First-principles data

## Sn2GeSe6 (space group R-3), sheet, 1 layer
DFT (LDA) results
calculated band gap: 0.4 eV

## MgZnO2 (space group Pmc21), (010) surface, 16.8 Å film
DFT-PBEsol results
ionization potential: 5.2 eV

## monoclinic MgInPO5 (space group P21/c)
DFT (r2SCAN) results
mean electron effective mass: 0.47 electron masses

## tetragonal Sr2ZrTiO6(100) slab (space group I4/m), 11.4 Å thick film
hybrid DFT (HSE06) results
electron affinity: 2.5 eV

## Si7C (space group P-43m)
GFN1-xTB (tight binding) results
density of states within about 0.4 eV of the Fermi level: 0.214 states/eV per atom
highest zone-centre vibration of the computed cell: 465.9 cm⁻¹
energy of mixing from C and Si in the Fd-3m structure: 172.7 meV/atom

## C15 ZrW2, neutral W-on-Zr antisite defect, supercell of 24 atoms
PW91 results
density of states within about 0.4 eV of the Fermi level: 0.503 states/eV per atom

## VSi2 (space group P3112), Bi substituting for Si, 1 in 18
DFT-PBE results
density of states within about 0.4 eV of the Fermi level: 0.485 states/eV per atom

## rhombohedral Ag3In2 (space group R-3m)
PET-MAD-S 1.6 (machine-learned potential) results
volume: 20 Å³ per atom